DFT results

Compound  Space group  System  Functional  Remark  Result  experimental value
Fe4MnTi  F-43m  -  PBEsol+DMFT at 600 K with a fixed double counting, paramagnetic  -  charge gap of the paramagnetic DMFT solution 0.0 eV; largest equal-time local moment ⟨m_z²⟩^(1/2) from dynamical mean-field theory (DMFT) 3.71 μB; max. long-lived local moment m_z (DMFT, PM phase) 3.55 μB  -
Fe9Co7  Pm-3m  -  PBEsol+DMFT at 600 K with a fixed double counting, paramagnetic  -  charge gap of the paramagnetic DMFT solution 0.0 eV; largest equal-time local moment ⟨m_z²⟩^(1/2) from dynamical mean-field theory (DMFT) 2.64 μB; max. long-lived local moment m_z (DMFT, PM phase) 2.34 μB  -
W2Cr  Cmcm  -  PBEsol+DMFT at 600 K with a fixed double counting, paramagnetic  -  charge gap of the paramagnetic DMFT solution 0.0 eV; m*/m_band (DMFT) 1.11; DMFT electronic specific heat coefficient per formula unit 4.2 mJ/(mol K²); largest equal-time local moment ⟨m_z²⟩^(1/2) from dynamical mean-field theory (DMFT) 1.84 μB; max. long-lived local moment m_z (DMFT, PM phase) 0.12 μB  -
Pt5Fe  Cmmm  double counting: fixed, bands: r2scan, kelvin: 600  r2SCAN+DMFT at 600 K with a fixed double counting, paramagnetic  -  charge gap of the paramagnetic DMFT solution 0.0 eV; long-time local moment from DMFT 2.85 μB; DMFT local moment μ_loc (instantaneous) 3.007 μB  -
Ta2MnFe3  P63/mmc  -  PBEsol+DMFT at 600 K with a fixed double counting, paramagnetic  -  charge gap of the paramagnetic DMFT solution 0.0 eV; m*/m_band (DMFT) 1.77; DMFT electronic specific heat coefficient per formula unit 47.5 mJ/(mol K²); largest equal-time local moment ⟨m_z²⟩^(1/2) from dynamical mean-field theory (DMFT) 2.23 μB; max. long-lived local moment m_z (DMFT, PM phase) 0.78 μB  -
CrDy3S6  Pnnm  -  PBEsol+DMFT at 600 K with a fixed double counting, paramagnetic  4f levels left out; 4f moments left out  charge gap of the paramagnetic DMFT solution 1.0 eV; largest equal-time local moment ⟨m_z²⟩^(1/2) from dynamical mean-field theory (DMFT) 3.38 μB; max. long-lived local moment m_z (DMFT, PM phase) 3.17 μB  -
Rh4Fe3Ge  P4/mmm  -  r2SCAN+DMFT at 600 K with a fixed double counting, paramagnetic  -  charge gap of the paramagnetic DMFT solution 0.0 eV; DMFT local moment μ_loc (instantaneous) 2.933 μB; long-time local moment from DMFT 2.74 μB  -
Pt6MnSc  P4/mmm  -  r2SCAN+DMFT at 600 K with a fixed double counting, paramagnetic  -  charge gap of the paramagnetic DMFT solution 0.0 eV; largest equal-time local moment ⟨m_z²⟩^(1/2) from dynamical mean-field theory (DMFT) 4.07 μB; max. long-lived local moment m_z (DMFT, PM phase) 3.97 μB  -
MoVZr  Imma  -  r2SCAN+DMFT at 600 K with a fixed double counting, paramagnetic  -  charge gap of the paramagnetic DMFT solution 0.0 eV; m*/m_band (DMFT) 1.10  -
Ga3Mn5Ge2  Cmcm  -  PBEsol+DMFT at 600 K with a fixed double counting, paramagnetic  -  charge gap of the paramagnetic DMFT solution 0.0 eV; largest equal-time local moment ⟨m_z²⟩^(1/2) from dynamical mean-field theory (DMFT) 3.32 μB; max. long-lived local moment m_z (DMFT, PM phase) 3.04 μB  -
AlTi3O  Cmcm  -  PBEsol+DMFT at 600 K with a fixed double counting, paramagnetic  -  charge gap of the paramagnetic DMFT solution 0.0 eV; m*/m_band (DMFT) 1.23; DMFT electronic specific heat coefficient per formula unit 9.6 mJ/(mol K²); DMFT local moment μ_loc (instantaneous) 1.627 μB; long-time local moment from DMFT 0.16 μB  -
Ni2BaP2  I4/mmm  -  PBEsol+DMFT at 600 K with a fixed double counting, paramagnetic  -  charge gap of the paramagnetic DMFT solution 0.0 eV; m*/m_band (DMFT) 1.19; DMFT electronic specific heat coefficient per formula unit 9.0 mJ/(mol K²); largest equal-time local moment ⟨m_z²⟩^(1/2) from dynamical mean-field theory (DMFT) 1.01 μB; max. long-lived local moment m_z (DMFT, PM phase) 0.07 μB  band gap = 0 eV (122 type, a metal, no gap)
Mn3GeC  R-3m  double counting: fixed, bands: pbesol, kelvin: 600  PBEsol+DMFT at 600 K with a fixed double counting, paramagnetic  -  charge gap of the paramagnetic DMFT solution 0.0 eV; m*/m_band (DMFT) 3.02; DMFT electronic specific heat coefficient per formula unit 71.4 mJ/(mol K²); max. long-lived local moment m_z (DMFT, PM phase) 1.23 μB; largest equal-time local moment ⟨m_z²⟩^(1/2) from dynamical mean-field theory (DMFT) 2.27 μB  -
Sn2NiLa3  Pnma  -  PBEsol+DMFT at 600 K with a fixed double counting, paramagnetic  -  charge gap of the paramagnetic DMFT solution 0.0 eV; m*/m_band (DMFT) 1.05; DMFT electronic specific heat coefficient per formula unit 18.4 mJ/(mol K²); largest equal-time local moment ⟨m_z²⟩^(1/2) from dynamical mean-field theory (DMFT) 1.01 μB; max. long-lived local moment m_z (DMFT, PM phase) 0.06 μB  -
Fe8MnZn3O16  P-4m2  double counting: following, bands: pbesol, kelvin: 600  PBEsol+DMFT at 600 K with no U on the anions, paramagnetic  -  charge gap of the paramagnetic DMFT solution 2.42 eV; max. long-lived local moment m_z (DMFT, PM phase) 4.70 μB; largest equal-time local moment ⟨m_z²⟩^(1/2) from dynamical mean-field theory (DMFT) 4.73 μB  -
KV3Se3  P21/m  -  PBEsol+DMFT at 600 K with a fixed double counting, paramagnetic  -  charge gap of the paramagnetic DMFT solution 0.0 eV; m*/m_band (DMFT) 2.30; DMFT electronic specific heat coefficient per formula unit 39.2 mJ/(mol K²); largest equal-time local moment ⟨m_z²⟩^(1/2) from dynamical mean-field theory (DMFT) 2.13 μB; max. long-lived local moment m_z (DMFT, PM phase) 1.10 μB  -